When heavily doped AlAs (F-43m) with 1.56% substitution of As by O ([O] = 3.4×10²⁰ cm⁻³) (regular array of uncharged dopant atoms, r2SCAN-optimized cell of the undoped host, site point group 3m, spin-orbit effects omitted) is calculated with r²SCAN (remark: not checked against measurements), the calculated average minority-spin in-gap impurity band energy relative to the VBM is 1.76 eV, the calculated bottom of the in-gap minority-spin impurity band, measured from the valence band maximum is 1.41 eV, the calculated top of the minority-spin in-gap impurity band relative to the VBM is 1.88 eV, the filling fraction of the minority-spin dopant-induced band in the bandgap is 0.0 %, the dopant (O) contribution to the spin-minority defect band in the gap is 11 % and the percentage of the dopant-induced minority-spin band in the gap residing on the atoms next to oxygen is 30 %.